Computed values

Task: estimate the RPBE at r2SCAN's lattice result for substitutional N paired with the O interstitial in Si (charge state -1, C1 symmetry).
Answer: mean O–Si distance over 2 neighbors of the defect O atom in a 64-site cell with one k-point 1.645 angstrom and mean N–Si distance over 3 neighbors of the defect N atom in a 64-site cell with one k-point 1.821 angstrom

Task: estimate the HSE06 at r2SCAN's lattice result for Si on C's site next to interstitial O in 4H-SiC [P63mc] (4H polytype, charge -2, Cs symmetry).
Answer: interatomic distance d_O–Si from the defect O, averaged over 2 adjacent Si atoms 1.743 angstrom

Task: estimate the HSE06 at r2SCAN's lattice result for O on the N site paired with P on the Si site in beta-Si₃N₄ (charge state -2, C1 symmetry).
Answer: interatomic distance d_O–Si from the defect O, averaged over 2 adjacent Si atoms 1.631 angstrom